DFT-PBEsol gives Lu2AuCuGe2 in P3m1 a bulk modulus of 108 GPa.

DFT-PBEsol predicts that SnSi$_3$Ge$_3$C in Cm has an energy of formation of 0.3 eV per atom.

DFT-HSE06 gives Ni$_3$PdAg in C2/c (remark: doubtful: the cell isn't fully relaxed) a net moment of 0.6 μB per atom.

DFT-PBEsol gives LiYRhAs in F$\bar{4}$3m an energy of formation of -0.8 eV per atom.

HSE12s+SOC gives NbMoRuPt in Pmmm a calculated band gap of 0.0 eV.

DFT-r2SCAN predicts that BaHOBr in P6$_3$mc (remark: without LO-TO splitting) has a top optical phonon of 3749 cm⁻¹.

DFT-PBEsol gives CsRbAuCl in R3m a calculated band gap of 2.8 eV.

DFT-r2SCAN gives Fr$_2$PdH$_6$ in Fm$\bar{3}$m (at 1 GPa) a lattice constant a of 8.973 Å, a density of 5.135 g/cm³, a mean distance to the nearest neighbour of 1.984 Å, a shortest distance from H to its first shell of neighbours of 1.628 Å, a longest distance from H to its first shell of neighbours of 1.628 Å and a change in volume of -6.440 %.

AK13 predicts that CsYLuF7 in Amm2 has a calculated band gap of 8.0 eV.

DFT-HSE06 gives Sc$_2$AlN$_3$ in C2/c a calculated smallest direct gap of 2.783 eV.

DFT (LDA) predicts that Pt$_2$AgAu$_5$ in I4/mmm has a density of states within about 0.2 eV of the Fermi level of 0.440 states/eV per atom.

HSE06+D3(BJ) gives Ga$_4$Te$_3$Se in P3m1 a calculated band gap of 0.8 eV.

DFT-HSE06 gives VMoF$_6$ in R$\bar{3}$ (remark: without LO-TO splitting) a top optical phonon of 627 cm⁻¹.

SCAN predicts that YNiHgGe$_2$ in I$\bar{4}$m2 (fixed YNiHgSi$_2$ cell) has a calculated band gap of 0.0 eV.

DFT-HSE06 predicts that Ga$_4$C$_3$ in R$\bar{3}$m (biaxially strained by +1.6% in the (0001) plane) has a calculated band gap of 1.2 eV.

DFT-r2SCAN predicts that Sr$_4$S$_2$BrCl$_3$ in Cm (remark: doubtful) has a mean electron mass of 0.64 electron masses.

DFT-r2SCAN predicts that CaCdSi$_2$N$_4$ in I$\bar{4}$ (fixed CaZnSi$_2$N$_4$ cell) has a calculated smallest direct gap of 3.647 eV.

r²SCAN+rVV10 predicts that Zr$_2$TiSe$_3$Te$_3$ in P3m1 has a density of states within about 0.2 eV of the Fermi level of 0.247 states/eV per atom, a shear modulus (Hill average) of 21.56 GPa, a Young's modulus (Hill average) of 52.38 GPa, an elastic constant C11 of 93.46 GPa, an elastic constant C12 of 20.09 GPa and an elastic constant C13 of 9.79 GPa.

optPBE-vdW gives Ca$_2$PtAuP$_2$ in P$\bar{6}$m2 (remark: without LO-TO splitting) a top optical phonon of 283 cm⁻¹.

DFT-r2SCAN gives MnPt2Ga in Fm-3m a density of states within about 0.2 eV of the Fermi level of 0.449 states/eV per atom, a mean Fermi velocity of 7.523 10⁵ m/s, a spin polarisation near the Fermi level of -17.79 % and a largest spin moment on one atom of 4.113 μB.

r²SCAN+D3(BJ) gives ZnIn$_2$O$_4$ in R3m an energy of formation of -1.7 eV per atom.

DFT-r2SCAN predicts that AuCuGa$_2$TeSe$_3$ in Cm has a density of 6.477 g/cm³, a mean distance to the nearest neighbour of 2.447 Å, a lattice constant a of 8.047 Å, a lattice constant b of 8.231 Å, a lattice constant c of 7.144 Å and a β of the conventional cell of 124.1 °.

DFT-r2SCAN gives ScPb in Cmcm a lattice constant a of 4.261 Å, a lattice constant b of 11.11 Å, a lattice constant c of 4.254 Å, a density of 8.320 g/cm³ and a mean distance to the nearest neighbour of 2.981 Å.

DFT-HSE06 predicts that Mg$_3$ScS$_4$ in Cmmm has a calculated band gap of 0.0 eV.

DFT-HSE06 predicts that Sc3InBi2O4 in Amm2 has an energy of formation of -2.2 eV per atom.

PET-OMat-S (machine-learned potential) predicts that Hf2RhNi in P4/mmm has a shear modulus (Hill average) of 20.95 GPa, a Young's modulus (Hill average) of 60.21 GPa, an elastic constant C11 of 163.1 GPa, an elastic constant C12 of 159.7 GPa, an elastic constant C13 of 145.9 GPa and an elastic constant C33 of 208.1 GPa.

DFT-PBEsol gives Ni3ZnC in Pm-3m (+0.8% biaxial strain in the (001) plane) a density of states within about 0.2 eV of the Fermi level of 0.950 states/eV per atom, an energy relative to the unstrained cell of 1.793 meV/atom and a mean in-plane stress, positive in tension of 3.400 GPa.

MACE-MPA-0 (machine-learned potential) gives Mg$_3$HfZrTiN$_6$ in C2 a highest zone-centre vibration of the computed cell of 615.9 cm⁻¹ and an energy of mixing from Mg3HfTi2N6 and Mg3HfZr2N6 in the C2/m structure of 10.58 meV/atom.

DFT-r2SCAN gives Cd$_3$Zn$_2$Se$_3$STe in Cm (+2% [010] uniaxial strain, lateral dimensions fixed) a calculated smallest direct gap of 0.942 eV.

DFT-HSE06 gives Li2PtS2 in Cmc21 a calculated smallest direct gap of 2.699 eV.

HSE06+D3 predicts that YFCl$_2$ in P6$_3$/mmc (fixed YFBr$_2$ cell) has a calculated smallest direct gap of 6.120 eV.

DFT-r2SCAN predicts that InAl$_2$GaAs$_2$Sb$_2$ in Pm (biaxially strained by +1.5% in the (010) plane) has a lowest optical phonon at the zone centre (negative if imaginary) of 46.16 cm⁻¹.